Simulation summary

FeAl (Imma), (001) surface, 4.1 Å film by PBEsol+DMFT => largest persistent d-electron local moment in the paramagnet 1.909 Bohr magnetons, largest instantaneous d-shell magnetic moment 2.355 Bohr magnetons
HfMn6Ge6 (P6/mmm, hexagonal) by PBEsol+DMFT => largest persistent d-electron local moment in the paramagnet 1.814 Bohr magnetons, largest instantaneous d-shell magnetic moment 2.557 Bohr magnetons